DFT results

compound; space group; case; functional; remark; result
an isolated pair of neutral S and Rb atoms; -; lowest electronic state found; scalar-relativistic r2SCAN; -; "E(HOMO) at a distance of 1.1 Å -2.54 eV; E(HOMO) at a distance of 1.2 Å -2.51 eV; E(HOMO) at a distance of 1.3 Å -2.50 eV; E(HOMO) at a distance of 1.4 Å -2.51 eV; E(HOMO) at a distance of 1.5 Å -2.56 eV; E(HOMO) at a distance of 1.6 Å -2.35 eV"
amorphous In-Ga-Zn-O (In:Ga:Zn = 4:2:3); -; "O atom (bonded to 1 In, 1 Ga and 1 Zn; to 2 In, 1 Ga and 1 Zn without the defect; 3.30 Å from the defect) at interstitial H (charge -1; as a hydroxyl; nearest metals In at 2.6 Å, In at 2.7 Å, In at 2.8 Å, In at 2.8 Å and Zn at 3.1 Å)"; LAK on r2SCAN geometries; "such values missed their lab check; a learned potential made the glass; it may ionize in a larger cell; metals trap two of the electrons, and in HSE06 such forms are almost never as stable as charge +1; includes a lasting rearrangement of the glass"; C_Q (e²qQ/h) of ¹⁷O 4.35 MHz
reaction MoBr4* + SiCl3* → MoBr3* + SiBrCl3* on the Si-terminated Mo3Si(110) surface; -; -; rev-vdW-DF2; "this method puts whole depositions too far uphill; an adsorbed state has a lower form, perhaps behind a barrier"; energy change of the surface reaction, each species adsorbed on its own 0.79 eV
polar o-Hf0.5Zr0.5O2 co-doped on the cation sublattice with Y (12.5%) and Nb (12.5%); -; 0 GPa, Hf12Zr12Y4Nb4O64 quasirandom supercell, single configuration; PBEsol; -; "mean static k value at fixed strain 26.8; low-frequency dielectric constant along [100], the long axis, at constant strain 23.1; clamped static relative permittivity along b 29.5; static dielectric tensor component ε33 at fixed strain, with 3 along the polar axis c 27.6"
single Co atom on free-standing ML h-BN with an N-rich 5-7 tilt grain boundary (N-N bonds, misorientation 21.8°); -; -; HSE06+rVV10 on r2SCAN+rVV10 geometries; the same calculation in r2SCAN+rVV10 missed its lab check; "E_bind at the most favourable binding site, free-atom reference, positive when bound 0.84 eV; energy at the global minimum site vs. adatom on the pristine sheet -0.58 eV"
clean Si(001)-(2×1) surface; -; reaction PH3(g) → PH2* + H* (dissociative adsorption) at the two atoms of one dimer (bare Si and bare Si), surface supercell of 2.36 nm²; HSE06-D3(BJ)//r2SCAN+rVV10; r2SCAN+rVV10 missed its lab check on barriers; "activation energy from the adsorbed state 0.79 eV; TS energy vs. separated reactants -0.63 eV; reverse reaction barrier 1.79 eV"
gas-phase reaction Sn(guan)2 → Sn(guan) + guan; -; guan: N,N'-diisopropyl-2-dimethylamidoguanidinato; a collision-limit estimate on PBE0-D3(BJ); not checked against measurements; "log10 of an upper bound on the high-pressure rate constant in s⁻¹ at 200 °C -9.1; log10 of an upper bound on the high-pressure rate constant in s⁻¹ at 300 °C -3.7; log10 of an upper bound on the high-pressure rate constant in s⁻¹ at 400 °C 0.2"
c-BN; -; nitrogen–boron divacancy, charge +1, spin 1/2, about Cs symmetry, nucleus: N with 3 B at 1.47 to 1.50 Å, 2.74 Å from the atom with the most spin, mean of 2 alike; r2SCAN on HSE06 geometries; in a test radical the isotropic part was over 25% off the all-electron value; "isotropic ¹⁴N hfcc 14.3 MHz; ¹⁴N dipolar HFCC A_dip (A∥ = A_iso + 2A_dip) 5.92 MHz"
the gas-phase dissociation GaCl(NH2) → GaCl + NH2; -; -; PBE0-D3(BJ)//ωB97X-D3(BJ); not checked against measurements; bond dissociation energy (BDE) at 0 K 1.36 eV
methylated a-SiO2 (SiOCH model) with 2.8 Si-CH3 and 1.4 OH per nm²; -; reaction pyrrole → NC4H4* + H* (by N-H scission, opening one of the surface's Si-O bonds), 10 Pa gas pressure, 1.45 nm² cell; transition-state theory on ωB97M-V//r2SCAN+rVV10; "r2SCAN+rVV10 missed its lab check on sticking probabilities; one patch of a glass that a learned potential made; the product can fall back, so it assumes a further step that takes 1 s; the slab may have a lower form; with estimated vibrations"; "common logarithm of the net per-site reaction rate in s⁻¹ at 150 °C, competition from other reactions ignored -25.7; common logarithm of the net per-site reaction rate in s⁻¹ at 250 °C, competition from other reactions ignored -23.4; common logarithm of the net per-site reaction rate in s⁻¹ at 350 °C, competition from other reactions ignored -21.8; common logarithm of the net per-site reaction rate in s⁻¹ at 450 °C, competition from other reactions ignored -20.6"
isolated neutral F–Al atom pair; -; most stable electronic state found, E = 0 for the dissociated atoms; scalar-relativistic PBE0; not checked against measurements; "interaction energy ΔE_int at 0.1 Å 8851.6 eV; interaction energy ΔE_int at 0.125 Å 6214.9 eV; interaction energy ΔE_int at 0.15 Å 4595.9 eV; interaction energy ΔE_int at 0.2 Å 2774.5 eV; interaction energy ΔE_int at 0.25 Å 1788.8 eV; interaction energy ΔE_int at 0.3 Å 1190.4 eV"
Pt; -; substitutional Co dopant; PBEsol; this method missed its lab check; one third of the trace of the isotropic elastic dipole tensor, Tr(P)/3 (positive if the defect expands the lattice) -6.2 eV
inward hopping of H at the Si termination of CoSi2(111); -; 2.0 × 10¹⁴ H atoms/cm², from the preferred adsorption site to the preferred site up to 2.58 Å below the surface, tunneling not included; rev-vdW-DF2 + harmonic transition-state theory; "not checked against measurements; the thin clean slab is slightly more stable with its upper planes slid"; "lg(k/s⁻¹) at 200 °C -0.7; lg(k/s⁻¹) at 300 °C 1.7; lg(k/s⁻¹) at 400 °C 3.4"
splitting of the silicon model compound SiH2F-SiH3 at the Si-Si bond by the OH⁻ anion in water; -; 3 additional explicit water molecules, 1 M etchant, associative mechanism; r2SCAN-D4/SMD//B3LYP-D4; this method missed its lab check; "ΔG(separated reactants → reactant complex) at 25 °C 35.1 kJ/mol; Gibbs free energy of the first intermediate (adduct) relative to the separated reactants at 25 °C -16.7 kJ/mol; G_rel of the second TS (Si–Si bond rupture, 25 °C, zero at the isolated reactants) -0.1 kJ/mol; relative free energy of the bond-cleaved second intermediate bearing a new group on its center (25 °C, sum of isolated reactants set to zero) -10.4 kJ/mol; ΔGPC relative to isolated reactants (T = 25 °C) -116.4 kJ/mol"
CHNH(a) → CH(a) + NH(a) at the Si-terminated TaSi2(10-12) surface; -; -; RPBE//rev-vdW-DF2; "not checked against measurements; the surface itself rearranges"; energy change of the surface reaction, each species adsorbed on its own -1.20 eV
cubic lutetium rhodium germanide (Lu4Rh7Ge6); No. 229; DFT-r2SCAN optimised crystal structure; PBEsol; -; ⟨vF⟩ 3.56 ×10⁵ m/s